First-principles data

Compound  Space group  Theory  Theoretical monolayer bandgap E_g [eV]
SnTiS4  No. 12  HSE06  0.88
GaInSeS  No. 156  r2SCAN+rVV10  1.78
CaI2  P-3m1  HSE06  4.98
FeAs2O  No. 26  HSE06  2.10
HAs2PO6  No. 14  HSE06  6.02
Zn2P2S6  No. 2  HSE06  4.16
CaSrI2Br2  No. 12  HSE06  5.48
ZrNCl  No. 166  HSE06  2.88